inverse trirutile Mn2TeO6 (P4_2/mnm, no. 136) by r²SCAN+U => spin polarisation of a current along its best direction 0.0 %, largest altermagnetic splitting 0.00 eV, mean altermagnetic splitting 0.000 eV, lead of the best altermagnetic order over the best other -103.0 meV per magnetic atom